DFT-r2SCAN gives La$_3$SmN$_4$ in P2/c a volume of 18.0 Å^3/atom.